| compound | method | remark | result |
|---|---|---|---|
| amorphous C0.45B0.26N0.24Si0.05 (mass density 2.987 g cm⁻³) | DFT (r2SCAN) | a learned potential made the glass | ε(0) 9.51 |
| amorphous SiAlOxNy (Si:Al = 66:34, O:N = 60:40) | r2SCAN with HSE06's shift | a learned potential made the glass | calculated Tauc-plot optical bandgap 5.16 eV; index of refraction (n) for 633 nm light 1.760 |